First-principles data

orthorhombic BiPdCs2Sb (No. 38), m/n superlattice, m = 1, n = 1 by DFT-HSE06 -> ρ 5.652 g cm⁻³, average nearest-neighbor distance 3.102 Å, lattice parameter a 6.938 Å, cell length b 7.802 Å, cell length c 15.26 Å, mean Sb–neighbor distance (3 nearest neighbors) 2.698 Å
LaNiCu2 (R3m) by OFR2 (remark: doubtful: it includes the strain energy of another functional's geometry) -> formation energy -0.21 eV per atom
orthorhombic AgCuCs3I (No. 51), m/n superlattice, m = 2, n = 2 by DFT-r2SCAN -> cell volume per atom 45.0 Å^3/atom
orthorhombic PbSeS (No. 18), m/n superlattice, m = 2, n = 2 by DFT-HSE06 -> median ħω of optical transitions 4.553 eV
tetragonal NiW4 (No. 87) by PBEsol+DMFT -> largest screened d-shell local moment in the paramagnetic phase 0.098 μB, highest instantaneous on-site magnetic moment of the d electrons 1.079 μB, mass enhancement m*/m 1.104
monoclinic SiGeO4 (No. 4), m/n superlattice, m = 4, n = 4 by DFT-r2SCAN -> calculated band gap E_g 4.48 eV
monoclinic AlLaTeSe (No. 6), m/n superlattice, m = 1, n = 1 by PET-OMAD-S (machine-learned potential) -> Debye temperature from elastic wave velocities 229.7 K
tetragonal PtPdSi (No. 129), m/n superlattice, m = 1, n = 1 by DFT-r2SCAN -> DOS within ~0.4 eV of E_F 0.307 states/eV per atom, polycrystalline shear modulus in the Voigt-Reuss-Hill approximation 64.87 GPa, E_VRH 175.5 GPa, Poisson's ratio (Hill) 0.353, v_L (polycrystal) 4.910 km/s, transverse sound velocity v_t of the polycrystalline aggregate 2.343 km/s